Computed values

We ran optB86b-vdW on Ca2MgAl2Se6 (P1) and found that its average electron effective mass is 0.32 m_0.
We ran r²SCAN+SOC on SrSnF6 (R-3) and found that its average electron effective mass is 0.61 m_0.
We ran GLLB-SC on Sr3PCl3 (Pm-3m) and found that its average electron effective mass is 0.51 m_0.
When Cd5S2Te3 (I-4m2) is calculated with WC, the average electron effective mass is 0.07 m_0.